Nb2Rh2GaBi (I-42d)
functional: r2SCAN+rVV10
volume per atom: 19.0 Å³/atom

CdIn₇ (No. 225)
functional: SevenNet-l3i5 (machine-learned potential)
elastic tensor component C11: 29.62 GPa
elastic tensor component C12: 32.02 GPa
elastic tensor component C44: -1.97 GPa